Simulation summary

Al4SbPS3 (space group P-6m2), at 8 GPa
functional: r2SCAN+D4
average volume per atom: 19 A^3/atom